First-principles data

a perfect crystal of bcc Mo, pulled normal to (112) at 0 K with the lateral lattice held and no shear, in its smallest cell, which allows no slip
functional: r2SCAN meta-GGA
mean lateral stress (at the highest normal stress, tension positive): 31.4 GPa

Ni substituting for W at the Σ9 (114)[1-10] symmetric tilt grain boundary in bcc W, one Ni atom per 0.21 nm² of boundary, pulled along its normal at 0 K with the lateral lattice held, 34-site bicrystal 4.5 Å across at its narrowest with boundaries 13 Å apart
functional: r2SCAN meta-GGA
mean lateral stress (at the highest normal stress, tension positive): 17.9 GPa
shear stress on the boundary plane (at the highest normal stress): 0.0 GPa

Se_Cu substitutional defect at the Σ5(310)[001] STGB in fcc Cu, one Se atom per 0.20 nm² of boundary, pulled along its normal at 0 K with the lateral lattice held, 40-site bicrystal 3.6 Å across at its narrowest with boundaries 12 Å apart
functional: r2SCAN meta-GGA
mean lateral stress (at the highest normal stress, tension positive): 6.9 GPa
shear stress on the boundary plane (at the highest normal stress): 1.0 GPa

Σ5 (210)[001] symmetric tilt grain boundary in fcc Ir, pulled along its normal at 0 K with the lateral lattice held, 30-site bicrystal 3.9 Å across at its narrowest with boundaries 13 Å apart, 450 eV cutoff
functional: r2SCAN meta-GGA
remark: a rearranged structure's, as it gave way in part first, so it may depend much on the loading steps
mean lateral stress (at the highest normal stress, tension positive): 15.8 GPa
shear stress on the boundary plane (at the highest normal stress): 0.0 GPa

Cd_Al substitutional defect at the Σ5(210)[001] STGB in fcc Al, one Cd atom per 0.18 nm² of boundary, pulled along its normal at 0 K with the lateral lattice held, 32-site bicrystal 4.0 Å across at its narrowest with boundaries 15 Å apart
functional: r2SCAN meta-GGA
mean lateral stress (at the highest normal stress, tension positive): 4.8 GPa
shear stress on the boundary plane (at the highest normal stress): 0.0 GPa

Σ3 (111)[1-10] symmetric tilt grain boundary in CsCl-type IrAl, pulled along its normal at 0 K with the lateral lattice held, 32-site bicrystal 4.2 Å across at its narrowest with boundaries 14 Å apart, 450 eV cutoff
functional: r2SCAN meta-GGA
mean lateral stress (at the highest normal stress, tension positive): 17.9 GPa
shear stress on the boundary plane (at the highest normal stress): 0.0 GPa